DFT results

DD-RSH-CAM run on AlInP₂ in P4̄m2, #115, sodium replacing indium finished: distance from the Na atom to its nearest neighbour, P (charge -2) = 2.61 Å, displacement of the Na atom from the lattice site (charge -2) = 0.01 Å